Simulation summary

HSE06 ΔSCF on r2SCAN+rVV10 geometries run on dehydrated amorphous SiO₂ with strained, exposed Si sites and 1.4 free OH/nm², C atom (in C2H4; bonded to 2 H and C, and to O of the surface) of reacted C2H4 (inserted into a surface Si-O bond), coverage 0.69 per nm² (remark: not checked against measurements; one small patch, and a learned potential made the glass; the surface is metastable, as it has a lower form; other products may be lower) finished: core-level C 1s binding-energy shift (relative to C bonded to 2 H and C in gaseous C2H4) = 1.61 eV
RPBE ΔSCF on r2SCAN+rVV10 geometries run on pristine C54 TiSi₂(001), C atom (bonded to 2 H, O and C) of intact adsorbed EtOH, coverage 0.64 per nm² (remark: not checked against measurements; the thin slab distorts; the surface is metastable, as it has a lower form) finished: core-level C 1s binding-energy shift (relative to C bonded to 2 H, O and C in gaseous EtOH, after adding the adsorbate-free surface's work function) = -1.23 eV
r2SCAN ΔSCF on r2SCAN+rVV10 geometries run on Ru(0001)-(2×2) with 0.25 ML of O in hcp sites, C atom (bonded to 3 H and C; one of 2 alike) of intact adsorbed iPrOH, coverage 0.99 per nm² (remark: not checked against measurements; the hole is probably overscreened in this small cell) finished: core-level C 1s binding-energy shift (relative to C bonded to 3 H and C in gaseous iPrOH, after adding the adsorbate-free surface's work function) = -0.24 eV, final-state (screening) part of the C 1s shift (relative to C bonded to 3 H and C in gaseous iPrOH, after adding the adsorbate-free surface's work function) = -1.46 eV
RPBE ΔSCF on r2SCAN+rVV10 geometries run on bare Mo(110) surface, C atom (in C6H6N; bonded to N and 2 C, and to Mo of the surface) of the adsorbed product of the step aniline → NHPh* + H* (aniline dissociates at a bond to H), coverage 0.89 per nm² (remark: not checked against measurements; the product may have lower forms) finished: core-level C 1s binding-energy shift (relative to C bonded to N and 2 C in gaseous aniline, after adding the adsorbate-free surface's work function) = -1.56 eV
r2SCAN ΔSCF on r2SCAN+rVV10 geometries run on hydroxylated (0001) slab of wurtzite ZnO (bridging OH: 5.6 nm⁻²), C atom (in C5H7O2; bonded to H and 2 C) of reacted acetylacetone (enol) (split into C5H7O2 (on Zn) and H (on O)), coverage 0.92 per nm² (remark: not checked against measurements; the slab has an unscreened polarization field; other products may be lower) finished: core-level C 1s binding-energy shift (relative to C bonded to H and 2 C in gaseous Hacac) = -2.27 eV, initial-state part of the C 1s shift (relative to C bonded to H and 2 C in gaseous Hacac) = -0.90 eV, final-state (screening) part of the C 1s shift (relative to C bonded to H and 2 C in gaseous Hacac) = -1.37 eV
r2SCAN ΔSCF on r2SCAN+rVV10 geometries run on Al₂O₃ (amorphous, 7.2 surface OH per nm²), C atom (in C2F3O2; bonded to 2 O and C) of reacted CF3COOH (split into C2F3O2 (on Al) and H (on O)), coverage 0.90 per nm² (remark: not checked against measurements; one small patch, and a learned potential made the glass; the surface is metastable, as it has a lower form; other products may be lower; less sure, as electrons probably drifted into a level that the hole pulls down) finished: core-level C 1s binding-energy shift (relative to C bonded to 2 O and C in gaseous CF3COOH) = -1.79 eV, final-state (screening) part of the C 1s shift (relative to C bonded to 2 O and C in gaseous CF3COOH) = -1.40 eV
r2SCAN ΔSCF on r2SCAN+rVV10 geometries run on HfO₂ (amorphous, 6.7 surface OH per nm²), C atom (in C8H25HfN4; bonded to 3 H and N; one of 8 alike) of reacted Hf(NMe2)4 (turned into C8H25HfN4 (with H from the slab, on Hf and O)), coverage 0.84 per nm² (remark: not checked against measurements; one small patch, and a learned potential made the glass; other products may be lower) finished: core-level C 1s binding-energy shift (relative to C bonded to 3 H and N in gaseous Hf(NMe2)4) = -0.67 eV, initial-state part of the C 1s shift (relative to C bonded to 3 H and N in gaseous Hf(NMe2)4) = 0.16 eV, final-state (screening) part of the C 1s shift (relative to C bonded to 3 H and N in gaseous Hf(NMe2)4) = -0.83 eV
RPBE ΔSCF on r2SCAN+rVV10 geometries run on bare Rh(111) surface, C atom (in C6H14NSi; bonded to 3 H and C; one of 4 alike) of reacted SiH3(NiPr2) (split into C6H14NSi (on Rh) and 3 × H (on Rh)), coverage 1.01 per nm² (remark: not checked against measurements; other products may be lower; the hole is probably overscreened in this small cell; a charge-transfer final state, so the main line may lie higher) finished: core-level C 1s binding-energy shift (relative to C bonded to 3 H and C in gaseous SiH3(NiPr2), after adding the adsorbate-free surface's work function) = -0.53 eV
PBEsol ΔSCF on r2SCAN+rVV10 geometries run on unpassivated silicon (100) in the p(2×2) tilted-dimer structure, C atom (in C3H10NSi; bonded to 3 H and Si; one of 3 alike) of reacted SiMe3(NHSiMe3) (split into C3H9Si (on Si) and C3H10NSi (on Si)), coverage 0.85 per nm² (remark: not checked against measurements; other products may be lower) finished: core-level C 1s binding-energy shift (relative to C bonded to 3 H and Si in gaseous SiMe3(NHSiMe3)) = -0.76 eV
r2SCAN ΔSCF on r2SCAN+rVV10 geometries run on bare W(110) surface, C atom (in C8H10O2Ru; bonded to 2 H, C and Ru; one of 2 alike) of reacted tricarbonyl(2,3-dimethylbutadiene)ruthenium (split into C8H10O2Ru (on W) and CO (on W)), coverage 0.88 per nm² (remark: not checked against measurements; other products may be lower; a charge-transfer final state, so the main line may lie higher) finished: core-level C 1s binding-energy shift (relative to C bonded to 2 H, C and Ru in gaseous Ru(dmbd)(CO)3, after adding the adsorbate-free surface's work function) = -1.20 eV, final-state (screening) part of the C 1s shift (relative to C bonded to 2 H, C and Ru in gaseous Ru(dmbd)(CO)3, after adding the adsorbate-free surface's work function) = -1.96 eV
PBEsol ΔSCF on r2SCAN+rVV10 geometries run on H-terminated Si₀.₅Ge₀.₅(100)-(2×1) (one H per dimer atom), C atom (in C5H9O2; bonded to 3 H and C; one of 2 alike) of reacted acetylacetone (enol) (turned into C5H9O2 (with H from the slab, on Si)), coverage 0.82 per nm² (remark: not checked against measurements; one random arrangement of the alloy; other products may be lower) finished: core-level C 1s binding-energy shift (relative to C bonded to 3 H and C in gaseous Hacac, 1.49 Å from its heavy neighbour) = -1.98 eV
PBEsol ΔSCF on HSE06 geometries run on Al₂O₃ on (0001) 4H-SiC, C atom (bonded to 3 Si at 1.82 to 1.85 Å and 1 Al at 2.33 Å; 0.0 Å from the defect's centre; 0.9 Å into the 4H-SiC from the interface at the C face (000-1) of 4H-SiC) at a C dangling bond (backed by three Si) (charge -1; 0.9 Å into the 4H-SiC from the interface at the C face (000-1) of 4H-SiC) in a stack (remark: atoms' shifts narrowly missed their lab check; one small model of the interface) finished: core-level C 1s binding-energy shift (relative to the same atom without the defect) = -1.28 eV, initial-state part of the C 1s shift (relative to the same atom without the defect) = -0.90 eV, final-state (screening) part of the C 1s shift (relative to the same atom without the defect) = -0.38 eV
r2SCAN ΔSCF on r2SCAN+rVV10 geometries run on bare Ir(111) surface, C atom (bonded to 3 H and Pt; C-Pt 2.05 Å) of intact adsorbed Pt(MeCp)Me3, coverage 0.98 per nm² (remark: not checked against measurements; a charge-transfer final state, so the main line may lie higher) finished: core-level C 1s binding-energy shift (relative to C bonded to 3 H and Pt in gaseous Pt(MeCp)Me3, after adding the adsorbate-free surface's work function) = 0.34 eV, final-state (screening) part of the C 1s shift (relative to C bonded to 3 H and Pt in gaseous Pt(MeCp)Me3, after adding the adsorbate-free surface's work function) = -1.87 eV
r2SCAN ΔSCF on HSE06 geometries run on SiO2 on the polar faces of 4H-SiC (model 2), C atom (bonded to 1 H at 1.09 Å and 3 Si at 1.86 to 1.87 Å; 0.8 Å into the 4H-SiC from the interface at the C face (000-1) of 4H-SiC) in a stack (remark: atoms' shifts narrowly missed their lab check; one small model of the interface) finished: core-level C 1s binding-energy shift (relative to the mean line inside the 4H-SiC) = 0.27 eV
RPBE ΔSCF on r2SCAN+rVV10 geometries run on bare Cu(111) surface, C atom (bonded to 2 H, C and Ga; one of 3 alike) of intact adsorbed GaEt3, coverage 1.14 per nm² (remark: not checked against measurements) finished: core-level C 1s binding-energy shift (relative to C bonded to 2 H, C and Ga in gaseous GaEt3, after adding the adsorbate-free surface's work function) = -1.78 eV
r2SCAN ΔSCF on r2SCAN+rVV10 geometries run on unpassivated germanium (100) in the p(2×2) tilted-dimer structure, C atom (bonded to H and 2 O) of intact adsorbed HCOOH, coverage 0.78 per nm² (remark: not checked against measurements; less sure, as electrons probably drifted into a level that the hole pulls down) finished: core-level C 1s binding-energy shift (relative to C bonded to H and 2 O in gaseous HCOOH) = -2.44 eV, final-state (screening) part of the C 1s shift (relative to C bonded to H and 2 O in gaseous HCOOH) = -3.99 eV
PBEsol ΔSCF on r2SCAN+rVV10 geometries run on β-Si3N4(0001) with 6.0 NH2 and 6.0 NH per nm², C atom (in C8H10O2Ru; bonded to 3 H and C; one of 2 alike) of the adsorbed product of the step Ru(dmbd)(CO)3 → Ru(dmbd)(CO)2* + CO (dmbd = 2,3-dimethylbutadiene), coverage 0.67 per nm² (remark: not checked against measurements; the product may have lower forms) finished: core-level C 1s binding-energy shift (relative to C bonded to 3 H and C in gaseous Ru(dmbd)(CO)3) = -1.67 eV
HSE06 ΔSCF on r2SCAN+rVV10 geometries run on InGaZnO₄ (amorphous, bare surface), C atom (in C2H5; bonded to 2 H and C, and to In of the surface) of reacted ZnEt2 (split into C2H5Zn (on O) and C2H5 (on In)), coverage 0.86 per nm² (remark: not checked against measurements; one small patch, and a learned potential made the glass; other products may be lower) finished: core-level C 1s binding-energy shift (relative to C bonded to 2 H, C and Zn in gaseous ZnEt2) = 0.43 eV
PBEsol ΔSCF on r2SCAN+rVV10 geometries run on adsorbate-free (111) surface of CoSi₂ with Si/Co/Si as its top three atomic layers, C atom (bonded to O and 2 C, and to Co of the surface) of intact adsorbed acetylacetone (enol), coverage 0.91 per nm² (remark: not checked against measurements) finished: core-level C 1s binding-energy shift (relative to C bonded to O and 2 C in gaseous Hacac, 1.25, 1.43 and 1.50 Å from its heavy neighbours, after adding the adsorbate-free surface's work function) = -2.11 eV
r2SCAN ΔSCF on r2SCAN+rVV10 geometries run on clean InP(110) slab, C atom (bonded to H and 2 C) of intact adsorbed acetylacetone (enol), coverage 0.68 per nm² (remark: not checked against measurements; less sure, as electrons probably drifted into a level that the hole pulls down) finished: core-level C 1s binding-energy shift (relative to C bonded to H and 2 C in gaseous Hacac) = -0.22 eV, final-state (screening) part of the C 1s shift (relative to C bonded to H and 2 C in gaseous Hacac) = -1.58 eV
r2SCAN ΔSCF on r2SCAN+rVV10 geometries run on clean NiAl(110) slab, C atom (in C6H18N3Si; bonded to 3 H and N; one of 6 alike) of reacted SiH(NMe2)3 (split into C6H18N3Si (on Al and Ni) and H (on Ni)), coverage 1.08 per nm² (remark: not checked against measurements; other products may be lower; the hole is probably overscreened in this small cell) finished: core-level C 1s binding-energy shift (relative to C bonded to 3 H and N in gaseous SiH(NMe2)3, after adding the adsorbate-free surface's work function) = -0.42 eV, final-state (screening) part of the C 1s shift (relative to C bonded to 3 H and N in gaseous SiH(NMe2)3, after adding the adsorbate-free surface's work function) = -2.09 eV
r2SCAN ΔSCF on r2SCAN+rVV10 geometries run on clean cubic TaN(100) in a distorted geometry, C atom (bonded to 3 H and Si; one of 3 alike) of intact adsorbed SiMe3Cl, coverage 0.65 per nm² (remark: not checked against measurements; the thin slab distorts; the surface is metastable, as it has a lower form; the slab is probably too thin, so it may be 0.4 eV off; at best metastable, as a reacted form is lower; a charge-transfer final state, so the main line may lie higher) finished: core-level C 1s binding-energy shift (relative to C bonded to 3 H and Si in gaseous SiMe3Cl, after adding the adsorbate-free surface's work function) = -0.56 eV, final-state (screening) part of the C 1s shift (relative to C bonded to 3 H and Si in gaseous SiMe3Cl, after adding the adsorbate-free surface's work function) = -1.49 eV
RPBE ΔSCF on r2SCAN+rVV10 geometries run on clean RuAl(110) slab, C atom (in C8H10O2Ru; bonded to 3 H and C; one of 2 alike) of reacted tricarbonyl(2,3-dimethylbutadiene)ruthenium (split into C8H10O2Ru (on Al and Ru) and CO (on Ru)), coverage 1.00 per nm² (remark: not checked against measurements; other products may be lower; a charge-transfer final state, so the main line may lie higher) finished: core-level C 1s binding-energy shift (relative to C bonded to 3 H and C in gaseous Ru(dmbd)(CO)3, after adding the adsorbate-free surface's work function) = -1.54 eV
RPBE ΔSCF on r2SCAN+rVV10 geometries run on pristine (010) facet of Pnma NiSi (smallest lattice constant b), C atom (in C4F6, which has no bond to the surface; bonded to 2 F and 2 C; one of 2 alike) of reacted octafluorocyclobutane (split into C4F6 (with no bond to the surface) and 2 × F (on Si)), coverage 0.89 per nm² (remark: not checked against measurements; the thin slab distorts; the surface is metastable, as it has a lower form; other products may be lower; a charge-transfer final state, so the main line may lie higher) finished: core-level C 1s binding-energy shift (relative to C bonded to 2 F and 2 C in gaseous C4F8, after adding the adsorbate-free surface's work function) = -1.95 eV